Crystal; Space group; System; Functional; Remark; Result
FePt2Ni5; Cmmm; -; r²SCAN; -; "density of states within about 0.4 eV of the Fermi level 0.907 states/eV per atom; spin polarisation near the Fermi level -64.80 %; largest spin moment on one atom 3.228 μB"
PbO; Pnma; -; r²SCAN+rVV10; doubtful; mean electron effective mass 0.30 electron masses
ZrTiAs₂; P6₃mc, #186; -; vdW-DF3-opt2; -; density of states within about 0.4 eV of the Fermi level 0.461 states/eV per atom
germanium disulphide (GeS₂); I4̄2d, #122; Au_Ge center, 1/10 substitution; optB86b-vdW; -; "net spin moment of the cell 0.999 μB; largest spin moment on one atom 0.108 μB"
In₅AlAs₃Sb₃; Pm, #6; Pb_In center (site 4 of 5), 1/10 substitution; r²SCAN+rVV10; -; theoretical gap between filled and empty levels 0.000 eV
Hf2Se; P63/mmc; (0001) surface, 12.2 Å film; HSE; -; density of states within about 0.2 eV of the Fermi level 1.034 states/eV per atom
Hf₃SnSe₈; P2/m, #10; -; rev-vdW-DF2; doubtful: it includes the strain energy of another functional's geometry; formation energy -1.07 eV per atom
LaY2Sc2; P4/mbm; -; HSE; -; theoretical band gap 0.00 eV